Computed values

When a free-standing (011) slab of antipolar orthorhombic (Pbca) HfO$_2$ with 5 cation layers (indexed on a 10.0 × 5.2 × 5.0 Å cell, bare) is calculated with r2SCAN+rVV10 (remark: not checked against measurements; it may have no barrier to the lower form; only metastable), the E$_{surf}$ (mean of both faces) is 2.18 J/m2, the excess energy over the monoclinic bulk crystal (space group P21/c) is 1009.9 meV per cation, the relative energy (vs. this slab's lowest-energy structure found) is 16 meV per cation and the unsigned vacuum potential jump ΔV$_{vac}$ between opposite faces is 0.00 eV.